First-principles data

With AM05, we obtain for YHF in F-43m, #216 (under 12 GPa pressure) a calculated electronic band gap of 0.00 eV.
With GGA-PBE, we obtain for WSnNa2O6 in R-3, #148 (-0.75% isotropic strain within the (0001) plane) a calculated electronic band gap of 2.86 eV.
Calculations on GeSnO2 in P4mm, #99 with vdW-DF-cx yield a calculated electronic band gap of 0.60 eV.
With PBE+D3(BJ), we obtain for Cd3ZnS4 in Cm, #8 (uniaxially strained by +3% along [001], zero transverse strain) a calculated electronic band gap of 1.33 eV.